DFT results

tetragonal Fe₂Na₂OS₂ [I4/mmm] / PBEsol / bulk modulus B0 46 GPa
orthorhombic MoTiN₂ [Pnnm] / PET-MAD-S 1.6 (machine-learned potential) / G_VRH 155.4 GPa / E_VRH 387.3 GPa / Poisson's ratio (Voigt–Reuss–Hill average) 0.246 / polycrystalline longitudinal sound velocity 8.020 km s⁻¹ / aggregate shear-wave velocity VS 4.653 km s⁻¹ / Debye temperature (elastic) 715.0 K
hexagonal GaZnSr [P6₃/mmc] / r2SCAN / unit-cell edge length a 4.491 Å / lattice constant c 8.584 Å / density 4.934 g/cc / nearest-neighbor distance averaged over all atoms 2.850 Å
cubic Zn₃PbTe₄ [P4̄3m] / r2SCAN / min. optical phonon freq. at Γ (imag. as negative) 34.92 cm^-1
monoclinic HgMnSr₂O₂Se₂ [Cm] / PBEsol / net magnetic moment μ 0.00 μB/atom
hexagonal TeAsCl [P6₃mc], +1.2% [11̄00] uniaxial strain / PET-MAD-S 1.6+D3(BJ) (machine-learned potential) / E(ε) − E(0) 0.619 meV per atom / applied uniaxial stress (σ > 0 for tension) 0.636 GPa
monoclinic HgCd₄SSeTe₃ [Cm] / vdW-DF-cx / mixing enthalpy with respect to Cm Cd₅SSeTe₃ and Cm Hg₅SSeTe₃ -11.11 meV per atom
AuAlS2 [P63/mmc] / PBEsol / electron effective mass 0.30 m_e